First-principles data

[PET-OMat-S (machine-learned potential)] SnGe5 [P3m1], neutral H interstitial, 24-atom cell, Ge-rich: defect formation enthalpy ΔHf = 0.87 eV
[DFT-PBEsol] InSbTe3, neutral antimony vacancy (VSb) in a sheet, pure-element reservoirs, 20-atom supercell: defect formation enthalpy ΔHf = 1.96 eV
[PBE+D3(BJ)] S3SeSnTi [P3m1], neutral sulfur vacancy (VS) (site 2 of 3), pure-element reservoirs, 24-atom supercell: defect formation enthalpy ΔHf = 1.79 eV
[DFT-PBEsol] TaSi2C3 [P3m1], neutral Si vacancy (site 2 of 4), 48-atom cell, from the pure elements: defect formation enthalpy ΔHf = 6.38 eV
[DFT-PBEsol] Hf2O8TiZr [Pm], neutral oxygen vacancy (VO) (next to 1 Ti), pure-element reservoirs, 24-atom supercell: defect formation enthalpy ΔHf = 5.82 eV
[PBE+D3(BJ)] Mo3NbS8 [Pmm2], neutral sulfur vacancy (VS) (site 4 of 4), pure-element reservoirs, 24-atom supercell: defect formation enthalpy ΔHf = 3.45 eV
[PET-OMat-S (machine-learned potential)] BN [P-6m2], neutral interstitial nitrogen (N_i), 36-atom supercell, N-rich conditions (remark: doubtful: it includes the strain energy of another functional's geometry): defect formation enthalpy ΔHf = 4.26 eV
[RPBE] CoNiSi4 [P4/mmm], neutral nickel vacancy (VNi), pure-element reservoirs, 24-atom supercell (remark: doubtful: it includes the strain energy of another functional's geometry): defect formation enthalpy ΔHf = 2.18 eV
[DFT-r2SCAN] Cd3ZnS2Te2 [Cmm2], neutral Cd vacancy (site 1 of 2), 32-atom cell, from the pure elements: defect formation enthalpy ΔHf = 2.67 eV
[DFT (LDA)] AsMnNa [P4/nmm], neutral sodium vacancy (VNa), pure-element reservoirs, 24-atom supercell (remark: doubtful: it includes the strain energy of another functional's geometry): defect formation enthalpy ΔHf = 1.34 eV
[DFT-r2SCAN] CaCu5-type Ni5Y, neutral antisite yttrium on the nickel sublattice (YNi) (6-fold site), 36-atom supercell, Ni-rich conditions (remark: doubtful: it includes the strain energy of another functional's geometry): defect formation enthalpy ΔHf = 2.99 eV
[DFT-PBEsol] Al2InO6Sc [R3], neutral antisite indium on the scandium sublattice (InSc), pure-element reservoirs, 40-atom supercell: defect formation enthalpy ΔHf = 4.96 eV
[PET-OMAD-S (machine-learned potential)] CSi5 [P3m1], neutral silicon vacancy (VSi) (site 2 of 5), 24-atom supercell, Si-rich conditions: defect formation enthalpy ΔHf = 1.98 eV
[PET-OMat-S (machine-learned potential)] Ir3O8Rh [Cmmm], neutral antisite rhodium on the iridium sublattice (RhIr) (site 1 of 2), pure-element reservoirs, 24-atom supercell: defect formation enthalpy ΔHf = -0.19 eV
[DFT-PBE] ReSTe [I-4m2], neutral tellurium vacancy (VTe), pure-element reservoirs, 24-atom supercell: defect formation enthalpy ΔHf = 2.22 eV
[DFT-r2SCAN] Zr3MoC4 [R-3m], neutral Mo-on-Zr antisite (site 1 of 2), 32-atom cell, from the pure elements: defect formation enthalpy ΔHf = 2.12 eV
[DFT-PBE] InAl3Sb4 [Pmm2], neutral In-on-Al antisite (site 2 of 2), 32-atom cell, from the pure elements (remark: doubtful): defect formation enthalpy ΔHf = 0.15 eV
[DFT-PBEsol] AgAs4Cu3S4 [Pm], neutral arsenic vacancy (VAs) (site 2 of 4), pure-element reservoirs, 24-atom supercell: defect formation enthalpy ΔHf = 1.32 eV
[rSCAN] diamond cubic Si [Fd-3m], neutral Li interstitial, 54-atom cell, from the pure elements (remark: doubtful: it includes the strain energy of another functional's geometry): defect formation enthalpy ΔHf = 0.39 eV
[LAK] AlSb [F-43m], neutral Sb vacancy, 32-atom cell, Al-rich (remark: doubtful: it includes the strain energy of another functional's geometry): defect formation enthalpy ΔHf = 3.53 eV
[DFT-r2SCAN] Ga3InN4 [P3m1], neutral nitrogen vacancy (VN) (site 2 of 4), pure-element reservoirs, 32-atom supercell: defect formation enthalpy ΔHf = 3.85 eV
[DFT (LDA)] Au2Ba [P6/mmm], neutral barium vacancy (VBa), 36-atom supercell, Ba-rich conditions (remark: doubtful: it includes the strain energy of another functional's geometry): defect formation enthalpy ΔHf = 5.03 eV
[DFT (LDA)] Ge2N4Si [P21/m], neutral silicon vacancy (VSi), pure-element reservoirs, 28-atom supercell: defect formation enthalpy ΔHf = 12.39 eV
[DFT (LDA)] pyrite-type RuTe2, neutral ruthenium vacancy (VRu), 24-atom supercell, Te-rich conditions (remark: doubtful: it includes the strain energy of another functional's geometry): defect formation enthalpy ΔHf = 1.26 eV